Simulation summary

Q: What does r²SCAN give for Ca2AgO3 (P-1, no. 2)?
A: The electronic part of the relative permittivity (εel) is 11.02, the lowest optical phonon frequency at Γ is 87 cm^-1 and the maximum phonon frequency ω_max at Γ (with NAC) is 583 cm^-1.

Q: What does r²SCAN give for ordered Rb0.5K0.5BaTiNbO6 (Pm, no. 6)?
A: The electronic part of the relative permittivity (εel) is 5.05, the lowest optical phonon frequency at Γ is 96 cm^-1, the maximum phonon frequency ω_max at Γ (with NAC) is 832 cm^-1 and the average frequency ω_avg of the polar lattice vibrations is 228 cm^-1.

Task: estimate the r²SCAN result for ordered Sr4BeGe0.5Si2.5B2O14 (P-4, no. 81).
Answer: electronic part of the relative permittivity (εel) 2.94, lowest optical phonon frequency at Γ 86 cm^-1 and maximum phonon frequency ω_max at Γ (with NAC) 1325 cm^-1

Q: What does r²SCAN give for MgNb2O4 (Pnnm, no. 58)?
A: The electronic part of the relative permittivity (εel) is 8.29, the lowest optical phonon frequency at Γ is 81 cm^-1 and the maximum phonon frequency ω_max at Γ (with NAC) is 738 cm^-1.

Task: estimate the r²SCAN result for NbV3O10 (I4/mmm, no. 139).
Answer: electronic part of the relative permittivity (εel) 6.92

Q: What does r²SCANh give for Ti4Ta2O13 (C2/c)?
A: The electronic part of the relative permittivity (εel) is 5.70, the lowest optical phonon frequency at Γ is 52 cm^-1 and the maximum phonon frequency ω_max at Γ (with NAC) is 987 cm^-1.

Task: estimate the r²SCANh result for Li2CaSnGeTe4 (Cm).
Answer: electronic part of the relative permittivity (εel) 10.81, lowest optical phonon frequency at Γ 31 cm^-1 and maximum phonon frequency ω_max at Γ (with NAC) 343 cm^-1

Task: estimate the r²SCAN result for SrBe2Si2O7 (Pmn2_1, no. 31).
Answer: electronic part of the relative permittivity (εel) 2.81, lowest optical phonon frequency at Γ 75 cm^-1, maximum phonon frequency ω_max at Γ (with NAC) 1106 cm^-1 and average frequency ω_avg of the polar lattice vibrations 113 cm^-1

Task: estimate the r²SCANh result for Ba2AgBiTi4O12 (Amm2, no. 38).
Answer: electronic part of the relative permittivity (εel) 5.09, lowest optical phonon frequency at Γ 59 cm^-1 and maximum phonon frequency ω_max at Γ (with NAC) 843 cm^-1

Task: estimate the r²SCAN result for LiGaAl2O5 (Ima2).
Answer: electronic part of the relative permittivity (εel) 3.02, lowest optical phonon frequency at Γ 82 cm^-1 and maximum phonon frequency ω_max at Γ (with NAC) 977 cm^-1

Q: What does r²SCAN give for CuBe3GaO5 (R3m, no. 160)?
A: The electronic part of the relative permittivity (εel) is 4.27, the lowest optical phonon frequency at Γ is 97 cm^-1, the maximum phonon frequency ω_max at Γ (with NAC) is 1060 cm^-1 and the average frequency ω_avg of the polar lattice vibrations is 441 cm^-1.

Task: estimate the HSE06 result for Bi2MgTiO6 (R3).
Answer: electronic part of the relative permittivity (εel) 5.26, lowest optical phonon frequency at Γ 75 cm^-1 and maximum phonon frequency ω_max at Γ (with NAC) 727 cm^-1

Q: What does HSE06, on the structure from r²SCAN+U give for CoGeNb2O8 (C2/m, no. 12)?
A: The electronic part of the relative permittivity (εel) is 4.94.

Q: What does HSEsol give for ordered Mg0.25Cd0.75Te (Amm2, no. 38)?
A: The electronic part of the relative permittivity (εel) is 6.54, the lowest optical phonon frequency at Γ is 30 cm^-1 and the maximum phonon frequency ω_max at Γ (with NAC) is 267 cm^-1.

Q: What does B3LYP give for Bi2BeO4 (Fddd, no. 70)?
A: The electronic part of the relative permittivity (εel) is 5.50, the lowest optical phonon frequency at Γ is -97 cm^-1 and the maximum phonon frequency ω_max at Γ (with NAC) is 825 cm^-1.

Q: What does r²SCAN give for Ag2Cr3Hf4Si3O24 (C2, no. 5)?
A: The electronic part of the relative permittivity (εel) is 3.74, the frequency of the lowest-lying optical mode is 30 cm^-1, the maximum phonon frequency ω_max at Γ (with NAC) is 1106 cm^-1, the maximum refractive index n over all polarization directions is 1.96 and the largest principal Born effective charge of Hf is 6.82 e.

Q: What does r²SCAN give for Pb6ZrTe8 (Fm-3m, no. 225)?
A: The electronic part of the relative permittivity (εel) is 18.25.

Q: What does PBEsol+U give for rhombohedral BiFeO3 (R3c)?
A: The electronic part of the relative permittivity (εel) is 8.37, the lowest optical phonon frequency at Γ is 86 cm^-1, the maximum phonon frequency ω_max at Γ (with NAC) is 620 cm^-1 and the average frequency ω_avg of the polar lattice vibrations is 151 cm^-1.

Q: What does PBEsol+U give for RbMnZrF7 (Cmcm, no. 63)?
A: The electronic part of the relative permittivity (εel) is 2.39, the frequency of the lowest-lying optical mode is 18 cm^-1, the maximum phonon frequency ω_max at Γ (with NAC) is 589 cm^-1, the largest principal Born effective charge of Zr is 4.71 e and the maximum refractive index n over all polarization directions is 1.55.

Task: estimate the r²SCAN result for double perovskite Ca2ScNbO6.
Answer: electronic part of the relative permittivity (εel) 4.53, lowest optical phonon frequency at Γ 109 cm^-1, maximum phonon frequency ω_max at Γ (with NAC) 793 cm^-1 and average frequency ω_avg of the polar lattice vibrations 188 cm^-1

Task: estimate the r²SCANh result for ordered Mg0.5Zn0.5In2GeN4 (P-4, no. 81).
Answer: electronic part of the relative permittivity (εel) 6.01, lowest optical phonon frequency at Γ 103 cm^-1 and maximum phonon frequency ω_max at Γ (with NAC) 742 cm^-1

Q: What does r²SCANh give for HgTi2O5 (P-1)?
A: The electronic part of the relative permittivity (εel) is 3.81, the lowest optical phonon frequency at Γ is 50 cm^-1 and the maximum phonon frequency ω_max at Γ (with NAC) is 965 cm^-1.

Task: estimate the HSEsol result for BeAl3As3Te (Pmn21).
Answer: electronic part of the relative permittivity (εel) 8.05, lowest optical phonon frequency at Γ 67 cm^-1 and maximum phonon frequency ω_max at Γ (with NAC) 533 cm^-1

Task: estimate the HSE06, on the structure from r²SCAN result for Y2IrO6 (P2_1/c, no. 14).
Answer: electronic part of the relative permittivity (εel) 5.13